First-principles data

1. TiO2-II [Pbcn], La substituting for Ti, 1 in 8: r²SCAN cell parameter a 4.664 Å, length of lattice vector b 5.617 Å, lattice parameter c 5.042 Å, mean distance between the dopant and its 6 nearest neighbours 2.359 Å, relative change in volume per atom 7.633 %
2. rhombohedral Pd3Se2 [R3], P substitutional on Se (PSe), 1/14 substitution: r²SCAN cell parameter a 6.434 Å, lattice parameter c 7.842 Å, mean distance between the dopant and its 6 nearest neighbours 2.406 Å, relative change in volume per atom -0.796 %